formula  symmetry  case  theory  remark  result
Ag₃TaO₄  C2/c  neutral silver vacancy (V_Ag), Wyckoff 4a, (x, y, z) = (0, 0, 0), Ag-rich chemical potentials  r²SCAN  -  defect formation energy without geometry optimisation 1.03 eV
Zn₃TeS₂  Cc  nitrogen-for-sulfur substitution (N_S), crystallographic site 4a located at 0.4, 0.26, 0.64  r2SCAN with HSE06 band edges  -  (0/-) level relative to the valence band maximum 0.07 eV; (0/-) level's depth below the conduction band minimum 2.50 eV
Bi2NiTiO6  R3  (11-20) surface, ending in 2 O over O, from the bulk band edges  r2SCAN+U  -  conduction band minimum below the vacuum level 3.74 eV
Sr₃P₄  Fdd2  silicon-for-phosphorus substitution (Si_P), on the 16b lattice site at 0.08, 0.5, 1.0  r2SCAN+rVV10 with HSE06 band edges  -  emission bandwidth at room temperature for hole capture by a center of charge -1 0.29 eV
6H-BaRuO₃  -  Ba_Ru–Ru_Ba double antisite, charge: 0  r²SCAN  -  antisite pair formation energy (nearby sites) 7.15 eV
YInO₃  P6₃cm  neutral indium vacancy (V_In), In-rich growth conditions  r²SCAN  -  formation energy 8.44 eV
Nb₃AsP₆O₂₄  R3  (0001) surface, terminated by As over 3 O and, on the other side, terminated by Nb over 3 O  r²SCAN  -  surface energy γ̄ (mean of top and bottom surfaces) 1.16 J/m²; average isotropic surface stress (positive = tensile) 0.1 N/m
post-perovskite CaIrO₃  -  neutral iridium vacancy (V_Ir), Ir-rich growth conditions  r²SCAN  -  formation energy 2.45 eV
Sr₂ZrTe₄  Pbam  (011) surface, terminated by Te over Sr, from the bulk band edges  HSE  -  IP 4.60 eV
BaIn₂(P₂O₇)₂  C2/c  neutral oxygen vacancy (V_O), Wyckoff site 8f, x = 0.07, y = 0.32, z = 0.41, O-rich chemical potential  r²SCAN  -  formation energy 4.27 eV
rhombohedral Bi  R-3m  dilute Ir solute  r2SCAN+rVV10  it replaces Bi  solution energy relative to the elemental solute 1.70 eV; ΔH_sol at saturation 1.90 eV; solute misfit volume -32.3 Å³ per solute atom
Th₈Tc₃Te₄S  R-3m  neutral sulfur vacancy (V_S), S-rich growth conditions  r2SCAN+rVV10  -  defect formation energy without geometry optimisation 4.71 eV; ΔM_net 0.0 μ_B
CuMg₂AlSe₄  I-42m  scandium-for-magnesium substitution (Sc_Mg)  r2SCAN with HSE06 band edges  further charges may be stable  (+/0) level relative to the valence band maximum 1.94 eV; (+/0) level's depth below the conduction band minimum 0.78 eV
wurtzite GaN  P63mc  Mg on Ga's site next to a vacancy of Ga  HSE  Mg_Ga–v_Ga can rearrange into a lower defect  binding energy for Fermi energy at mid-gap (positive = bound) -0.14 eV
Y₂ScCrS₆  P2₁/c  (111) surface, terminated by S over 3 S, from the bulk band edges  r²SCAN  -  conduction band minimum below the vacuum level 4.65 eV
Ag₂MgGeO₄  I-4  fluorine-for-oxygen substitution (F_O), reservoirs: phases into which the host would decompose  r2SCAN with HSE06 band edges  -  formation energy for E_F in the middle of the band gap 0.99 eV
orthorhombic BaSi₂  -  phosphorus-for-silicon substitution (P_Si), growth environment most conducive to this defect, lattice site 4c (0.2, 0.25, 0.47)  r2SCAN with HSE06 band edges  further charges may be stable  formation energy in the +1 charge state with the Fermi level at the valence band maximum -0.04 eV
ScInS₂  R-3m  indium self-interstitial (Inᵢ), under the most favorable growth conditions for the defect  r2SCAN with HSE06 band edges  -  formation energy for E_F in the middle of the band gap 0.76 eV
K4OBr2  I4/mmm  (110) surface, ending in half a plane of K over K2OBr2, from the bulk band edges  HSE  -  conduction band minimum below the vacuum level 0.25 eV
Y2SiAt2  R-3m  -  r2SCAN+rVV10  -  d_NN(Y–Si) 2.89 Å; d_NN(Y–At) 3.24 Å
Ca₄V₂O₉  P-3c1  (0001) surface, terminated by Ca over 3 O  r²SCAN  -  specific surface energy 0.72 J/m²
AlTi₃N₄  Pm-3m  (210) surface, terminated by Ti₂N₂ over AlTiN₂  r²SCAN  -  work function 2.76 eV
Ce₀.₀₂₅Ti₀.₉₇₅O₂  Pbca  statistically disordered mixed crystal  HSE  -  computed band-gap energy (incl. SOC) 3.79 eV
CsNi₂F₆  Fd-3m  (110) surface, terminated by a half layer of F over Ni  r²SCAN  -  work function 6.66 eV